Computed values

When the (1 0 0) TiNiSi2 surface [#31] (9.5 Å slab) is calculated with LDA, the work function φ is 4.54 eV.
We ran r²SCAN on PtPdGeSi [#11] and found that its DOS near EF (about ±0.2 eV) is 0.243 states/eV per atom.
When substitutional Mn on the Fe site in C15 HfFe2 (1 in every 16 substituted) is calculated with GGA-PBE, the unit cell dimension a is 6.995 Å, the average bond length at the dopant site (6 nearest neighbors) is 2.480 Å and the ΔV/V (per-atom volumes) is 0.021 %.
We ran GGA-PBE on substitutional B on the C site (site 2 of 3) in SnGe2C3 [#9] (1 in every 18 substituted) (remark: doubtful: it includes the strain energy of another functional's geometry) and found that its substitution energy E_sub is 0.53 eV.
When the (11-20) Pb5S3Se2 surface [#166] (4.2 Å slab) is calculated with r²SCAN, the conduction band minimum below the vacuum level is 3.02 eV.
We ran revPBE on a neutral Cu interstitial defect in Sr6GaN5 [#193] (24 atoms/cell) (remark: doubtful) and found that its net spin magnetisation per cell is 0.008 μ_B and its largest atomic spin magnetic moment is 0.002 μ_B.
We ran MACE-MPA-0 (machine-learned potential) on Ta3Nb3C5N [#6] and found that its formation enthalpy is -0.28 eV/atom.
We ran GGA-PBE on LiZn5 [#189] and found that its bulk modulus B is 62 GPa.
When a neutral Mg-on-Ge antisite in Mg2SnGeO6 [#146] (40 atoms/cell) is calculated with GGA-PBEsol, the net spin magnetisation per cell is 1.999 μ_B and the largest atomic spin magnetic moment is 0.171 μ_B.
When a neutral Al vacancy (site 2 of 3) in GaAl3O6 [R3] (40-atom cell, from the pure elements) is calculated with WC (remark: doubtful: it includes the strain energy of another functional's geometry), the E_form is 12.20 eV.
We ran GGA-PBE on WTi3C4 [R-3m] and found that its DOS near EF (about ±0.4 eV) is 0.286 states/eV per atom.
When the (10-10) TaSiC2 surface [#186] (8.3 Å slab) is calculated with GGA-PBEsol, the work function φ is 4.97 eV.